Calculated properties

Within HSE06-D3(BJ)//r²SCAN+rVV10, the reaction O-H* + POCl3 → O-POCl2* + HCl (first ligand exchange) on α-cristobalite SiO2(101) with a single-silanol density of 4.9 nm⁻² (cell area 1.63 nm²) is found to have a theoretical thin-slab band gap including surface states before the reaction of 7.75 eV, an E_HOMO (slab, vs. vacuum, before reaction) of -9.19 eV, a vacuum-aligned lowest empty level of the slab before the surface reaction of -1.44 eV, a theoretical thin-slab band gap including surface states at the transition state of 5.14 eV, a theoretical thin-slab band gap including surface states after the reaction and removal of any gaseous product of 7.06 eV and a top of the slab's occupied states referenced to vacuum after the step once any gaseous product has left of -8.84 eV.